DFT results

According to r2SCAN+rVV10 with HSE06 band edges, fcc Pt(110)/tetragonal WO3(001), coincidence cell 2 (remark: this method failed a lab check: a barrier's change between two metals on one substrate) has an electron barrier of -0.398 eV and a hole barrier of 2.06 eV.